Calculated properties

Calculations on SrIn2S4 (strontium indium sulfide) (I422, No. 97) with PET-MAD-S 1.6 (machine-learned potential) yield a B_0 of 35 GPa. Calculations on rock-salt SnS (Fm-3m) with DFT-PBEsol yield a formation energy from the elements of -0.46 eV/atom. Experiment gives SnS (Pnma) a formation enthalpy of -100 kJ/mol (298 K).